Simulation summary

CuVO3 (Cmcm) | PBEsol | min. optical phonon freq. at Γ (imag. as negative) -103.1 cm⁻¹
ordered Ga0.2In0.8As (Cm) | AM05 (remark: doubtful: it includes the strain energy of another functional's geometry) | formation energy -0.2 eV per atom
BaAg2SnO4 (I222) | PBEsol | calculated band gap 0.0 eV
Cu2Al2SeSTe2 (C2) | HSE06 | calculated band gap 1.9 eV
Ti4PdPt3Ge4 (P-43m) | HSE06 | min. optical phonon freq. at Γ (imag. as negative) 110.8 cm⁻¹
TiRuV2N4 (P3m1) | r2SCAN | formation energy -0.9 eV per atom
Ga4N3As (P3m1) | r2SCAN | calculated band gap 0.0 eV
Be2Hg2ZnS5 (I-4m2), -1.2% strain applied along the [110] axis | PET-MAD-S 1.6 (machine-learned potential) | strain energy 0.475 meV atom⁻¹ | axial stress under uniaxial loading (tensile positive) -0.670 GPa
ZrPtS4 (Cm) | LDA | DOS near EF (about ±0.2 eV) 0.364 states/eV per atom
CsRbSc2O4 (P-6m2) | AM05 | mh* (harmonic average over directions) 1.331 m_e
NaIrS2 (P-3m1) | PBEsol | min. optical phonon freq. at Γ (imag. as negative) 113.9 cm⁻¹
RbNaSb2S4 (C2) | PBEsol | S-wave velocity of the polycrystalline material 1.278 km/s | elastic Debye temperature θD 140.9 K
HfWTiN3 (P-3m1) | WC | DOS near EF (about ±0.4 eV) 0.456 states/eV per atom
Li2CaI4 (Cmmm) | PBEsol | mh* (harmonic average over directions) 0.634 m_e | Hill shear modulus 10.31 GPa | polycrystalline Young's modulus (Hill) 25.79 GPa | ν_VRH 0.250 | longitudinal wave velocity of the polycrystalline aggregate 2.705 km/s
VCr2 (Fd-3m) | LDA | cell volume per atom 12 Å³/atom
TaTiCN (Pmm2) | r2SCAN | λe-ph 1.130 | electron MFP at 300 K 1.615 nm
ordered HgSe0.25Te0.75 (P-4m2) | PET-MAD-S 1.6 (machine-learned potential) | min. optical phonon freq. at Γ (imag. as negative) 18.55 cm⁻¹
Ti3RuAl2 (P4/mmm) | LDA | DOS near EF (about ±0.4 eV) 0.996 states/eV per atom
Sr2BiSbO6 (R-3) | r²SCAN+D4 | formation energy -2.3 eV per atom
Cs2NaInI4 (P2/m) | r2SCAN | unit-cell edge length a 8.882 Å | length of lattice vector b 5.086 Å | c 8.965 Å | crystallographic density Dx 3.948 g/cc | mean nearest-neighbour distance 3.507 Å | conventional unit cell angle β 108.8 °
BeCd3TeSe3 (R3m) | PBEsol | formation energy -0.5 eV per atom
Zn4SSeTe2 (P-42m) | PBEsol (remark: without LO-TO splitting) | highest-frequency Γ mode without LO–TO splitting 268 cm⁻¹
RbHgBiF6 (P312) | PBEsol | Hill shear modulus 7.83 GPa | polycrystalline Young's modulus (Hill) 20.95 GPa | elastic tensor component C11 47.29 GPa | elastic tensor component C12 31.86 GPa | elastic tensor component C13 15.69 GPa
Co4Ni2Al3In3 (I4/mmm) | PBEsol | compression modulus 163 GPa
ScInAl2N4 (P2/m), under biaxial strain of +1% in the (001) plane | r2SCAN | strain energy 3.252 meV atom⁻¹ | mean in-plane stress (negative in compression) 5.359 GPa
Pb4SSe2Te (P4/mmm), (001) biaxial strain, ε∥ = +1%, ε⊥ = 0 | PBEsol | strain energy 2.315 meV atom⁻¹ | mean in-plane stress (negative in compression) 1.268 GPa
CdTe (P6_3/mmc) | r2SCAN | crystallographic density Dx 7.000 g/cc | mean nearest-neighbour distance 3.053 Å | unit-cell edge length a 4.309 Å | c 7.082 Å | average nearest-neighbor distance at the 6-coordinate Cd site 3.053 Å; vs experimental value: CdTe (cubic, F-43m): density 5.86 g/cm³
Ag2SbAlS4 (I-4) | r2SCAN | average electronic part of the relative permittivity 7.214 | zero-frequency electronic refractive index (directional average) 2.686
MgNb2Ni3 (P4/mmm), under biaxial strain of +1.6% in the (001) plane | HSEsol | DOS near EF (about ±0.2 eV) 0.521 states/eV per atom | strain energy 5.839 meV atom⁻¹ | mean in-plane stress (negative in compression) 4.250 GPa
Si2SnGe (Cc), +2% uniaxial strain along [001] | MS-PBEl | cell volume per atom 24 Å³/atom
IrF3 (R-3c) | r2SCAN | calculated band gap 1.6 eV
Li2SnI6 (R-3) | HSE06+D3 | calculated direct band gap 2.014 eV